Calculated properties

At the HSE06@PBE level, ZrSnSi2O8 (space group Immm) shows a theoretical band gap of 4.02 eV. According to DFT-r2SCAN, the (110) face of L10 CuNi (8.7 Å film) (remark: doubtful) has a density of states within about 0.2 eV of the Fermi energy of 1.324 states/eV per atom. In experiments on HfN (Fm-3m), the work function is 3.7 eV. At the DFT (LDA) level, the (001) face of rock-salt hafnium mononitride (4.5 Å film) shows a workfunction of 3.28 eV. At the DFT-PBEsol level, HfZrN2 (space group P-6m2) shows a lowest optical phonon frequency at Γ (imaginary shown as negative) of 156.3 cm-1. Experimentally, Al0.5In0.5N (alloy, wurtzite, P63mc) has an optical gap of 2.56 eV (film, sputtered on sapphire, degenerate n-type 10^20-10^21 cm-3, Burstein-Moss shifted). At the HSE06@PBE level, the neutral N self-interstitial in InAlN2 (space group P3m1) (36-atom cell) shows a theoretical maximum gap around the Fermi energy of 1.217 eV, a theoretical E_gap (HOMO-LUMO) of 1.217 eV, a total spin moment ms of the cell of 1 Bohr magnetons and a maximum site-projected spin moment of 0.221 Bohr magnetons. According to DFT-PBE, TaMoC2 (space group P-6m2) has a bulk modulus B of 318 GPa. In experiments on the (110) surface of InSb (F-43m), the electron affinity is 4.59 eV (single crystal, (110) face, photoelectric threshold minus gap). According to DFT-HSE06, the (110) face of zinc-blende indium(III) antimonide (9.1 Å film) has an electron affinity of 3.57 eV. According to DFT-PBE, a neutral P-on-Al antisite in InGa3Al2P6 (space group P-4m2) (24-atom cell) has a theoretical maximum gap around the Fermi energy of 0.348 eV and a theoretical E_gap (HOMO-LUMO) of 0.000 eV. At the DFT (LDA) level, the (11-20) face of Zn2AsBr (space group R3m) (8.1 Å film) shows an electron affinity of 4.32 eV. At the DFT-PBEsol level, the (100) surface of Pt3Au2Cu (space group C2/m) (4.2 Å film) shows a workfunction of 5.54 eV. According to DFT (LDA), TiVP2Te6 (space group C2) has a magnetic moment of 0.18 μB per atom. As measured, Co (Fm-3m) has a mean surface energy of 2.282 J/m² (high temperature, near melting point). According to DFT-PBEsol, the (001) face of Co (cobalt metal) (space group Fm-3m) (5.2 Å film) has a specific surface energy of 3.02 J/m². According to DFT-PBEsol, a S substitutional on Cl in hydrophilite (calcium dichloride) (6.25% S) has a unit cell dimension a of 6.172 angstrom, a b lattice parameter of 6.438 angstrom, a c-axis length of 4.126 angstrom, a mean dopant-site bond length (CN = 3) of 2.779 angstrom and a volumetric strain based on volume per atom of -0.182 %. According to DFT-HSE06, the (110) face of Mg3ZnO4 (space group P4/mmm) (10.7 Å film) has a theoretical band gap of 3.94 eV. According to DFT-PBE, neutral antisite Sc on the Ga sublattice in GaSc3O6 (space group R-3) (40-atom cell, from the pure elements) has an E_form of -4.37 eV. At the DFT-PBE level, FeNbO4 (space group Cmmm) (under +2% of biaxial strain in the (001) plane ({001} on the underlying tetragonal axes)) (remark: not the ground state) shows a maximum site-projected spin moment of 3.911 Bohr magnetons. According to DFT-PBEsol, the (001) face of CoNiSi2 (space group P21) (4.4 Å film) has a specific surface energy of 1.58 J/m². According to DFT-r2SCAN, the (010) surface of Pb2SnS2Se (space group Cm) (8.5 Å film) (remark: doubtful: it includes the strain energy of another functional's geometry) has a specific surface energy of 0.23 J/m². According to DFT-HSE06, SnC (tin monocarbide) (space group P63mc) (under +0.8% of biaxial strain in the (0001) plane) has a theoretical maximum gap around the Fermi energy of 1.716 eV and a theoretical E_gap (HOMO-LUMO) of 1.716 eV. At the DFT-PBEsol level, the (110) surface of EuO (space group Fm-3m) (8.8 Å film) shows a magnetic moment of 3.50 μB per atom. Experimentally, Al2O3 (R-3c) has a mean surface energy of 1 J/m² (from equilibrium with liquid nickel, sessile drop). At the SevenNet-l3i5 (machine-learned potential) level, the (10-11) face of α-aluminium oxide (7.9 Å film) shows a specific surface energy of 1.94 J/m². According to DFT (LDA), Sc5N4P (space group I4/m) has a density of states within about 0.2 eV of the Fermi energy of 0.072 states/eV per atom. At the DFT-PBE level, a Bi substitutional on Ti (site 3 of 3) in Ba2SrTi3O9 (space group P3m1) (1 in 6) shows a unit cell dimension a of 5.767 angstrom, a c-axis length of 7.181 angstrom, a mean dopant-site bond length (CN = 3) of 2.156 angstrom and a volumetric strain based on volume per atom of 5.099 %. At the SevenNet-0 (machine-learned potential) level, stephanite (Ag5SbS4) shows a ΔHf of -0.11 eV per atom. At the DFT-r2SCAN level, AuTe2I (space group Pmma) shows a density of states within about 0.4 eV of the Fermi energy of 0.156 states/eV per atom. At the RPBE level, WTeMo2O12 (space group P4) (remark: doubtful) shows a mh* (harmonic average over directions) of 3.350 m₀. According to PBE0@PBE, Al3GaP3As (space group P1) has a theoretical band gap of 2.92 eV. At the DFT (LDA) level, the (11-20) face of Ga2NP (space group R3m) (7.0 Å film) shows an IP of 5.51 eV. At the DFT-r2SCAN level, a Sb substitutional on Se in CdHg2SeTe2 (space group P3m1) (1 in 4) shows a theoretical E_gap (HOMO-LUMO) of 0.000 eV. At the SevenNet-0 (machine-learned potential) level, the (10-11) face of rhombohedral indium sesquioxide (6.9 Å film) shows a specific surface energy of 0.75 J/m². According to DFT-PBE, SnGe3SeSTe2 (space group Pm) has a ρ of 5.452 g/cm³, an average distance from each atom to its closest neighbor of 2.690 angstrom, a unit cell dimension a of 6.095 angstrom, a b lattice parameter of 4.122 angstrom, a c-axis length of 8.601 angstrom and an interaxial angle β in the conventional cell of 97.78 deg. When AlSb (F-43m) is measured, the band gap is 1.63 eV (zincblende). According to DFT-PBEsol, AlSb (aluminium antimonide) (space group F-43m) has a theoretical maximum gap around the Fermi energy of 1.133 eV and a theoretical E_gap (HOMO-LUMO) of 1.133 eV.